Simulation summary

rhombohedral terbium zirconium sulfide TbZrS2 (space group R-3m)
functional: r²SCAN
G-modulus: 56 GPa
elastic modulus (E): 145 GPa

tetragonal lanthanum niobate (space group I41/amd)
functional: r²SCAN
formation energy per atom: -3.36 eV/atom

AgSn4As4P (space group R-3m)
functional: r²SCAN+rVV10
computed VBM–CBM gap: 0.00 eV

trigonal scandium titanium nitride Sc2TiN3 (space group P-3m1)
functional: r²SCAN, for the best-conducting or the mean polarisation
interband onset energy (interband ε₂ = 1, best-conducting or average polarisation): 0.65 eV
ħω_p of the lowest plasmon (most conductive polarisation or polarisation average): 1.71 eV

cubic Lu3In3SiF22 (space group Fm-3m)
functional: r²SCAN
net magnetic moment μ: 0.00 μB per atom

CsKCd3O4 (space group Cm)
functional: r²SCAN
formation energy per atom: -1.24 eV/atom

trigonal Li2B3N3Br2 (space group P321), wavelength: 1064
functional: crystal optics for second-harmonic generation (r²SCAN's bands, shifted to HSE06's gap)
birefringence (λ = 1064 nm): 0.183
shortest phase-matching SHG output wavelength: 251 nm

cubic lutetium carbide Lu4C3 (space group I-43d), temperature: 600
functional: r²SCAN
r2SCAN-BTE phonon thermal conductivity at 600 K, maximised over all directions: 2.48 W/mK
κL (avg., isotopically pure, 600 K, r2SCAN-BTE): 2.48 W/mK
4ph scattering rate Γ_4ph normalised by the total rate for heat-carrying modes at 600 K (BTE with r2SCAN force constants): 32 %
Λ50 at 600 K (phonon BTE, r2SCAN): 3.9 nm
lattice thermal conductivity κa at 600 K from r2SCAN BTE calculations: 2.48 W/mK
b-axis lattice thermal conductivity at 600 K from the Boltzmann transport equation with r2SCAN: 2.48 W/mK